{"compound": "HfZr5N5", "space_group": "P-1", "system": "Nb replacing Zr (site 3 of 3), on 1 of 15 sublattice sites", "method": "HSE06 hybrid DFT", "substitution energy E_sub [eV]": 1.16}
{"compound": "rhombohedral YOCl", "system": "Br replacing Cl, on 1 of 8 sublattice sites", "method": "HSE06+D3(BJ)", "remark": "doubtful: it includes the strain energy of another functional's geometry", "substitution energy E_sub [eV]": 0.39}
{"compound": "AgCd2InSe4", "space_group": "I-42m", "system": "Hg replacing Ag, on 1 of 4 sublattice sites", "method": "r2SCAN+rVV10+SOC", "substitution energy E_sub [eV]": 0.74}
{"compound": "Pt7Cu", "space_group": "Fm-3m", "system": "Ag replacing Cu, on 1 of 4 sublattice sites", "method": "AM05", "remark": "doubtful: it includes the strain energy of another functional's geometry", "substitution energy E_sub [eV]": 0.51}
{"compound": "K2ScRuO6", "space_group": "Fm-3m", "system": "Lu replacing Sc, on 1 of 4 sublattice sites", "method": "DFT (PBEsol)", "substitution energy E_sub [eV]": 0.15}
{"compound": "TaSnS2Se2", "space_group": "P-3m1", "system": "Sb substituting for S, 1 in 8", "method": "DFT (PBEsol)", "remark": "doubtful: it includes the strain energy of another functional's geometry", "substitution energy E_sub [eV]": 1.98}
{"compound": "ordered In0.25Ga0.75Se0.75S0.25", "space_group": "R3m", "system": "Cd replacing Ga (next to 1 Ga and 3 S), on 1 of 12 sublattice sites", "method": "PET-OMat-S+D3(BJ) (machine-learned potential)", "substitution energy E_sub [eV]": 0.65}
{"compound": "Ti2W2C3", "space_group": "R3m", "system": "Hf replacing Ti (3-fold site), on 1 of 8 sublattice sites", "method": "r2SCAN meta-GGA", "substitution energy E_sub [eV]": 0.19}